According to hybrid DFT (HSE06), Sr2CaTi3O9 in Fmm2 has a calculated band gap of 3.58 eV.
According to hybrid DFT (HSE06), cesium manganese fluoride (Cs₃MnF₆) in I4/mmm, No. 139 has a calculated band gap of 3.47 eV.
According to hybrid DFT (HSE06), strontium iron iridium oxide (Sr₃Fe₂IrO₉) in C2/m, No. 12 has a calculated band gap of 1.08 eV.
According to DFT (r2SCAN), barium cadmium beryllium chloride (BaCdBe₂Cl₈) in R3̄, No. 148 has a calculated band gap of 4.76 eV.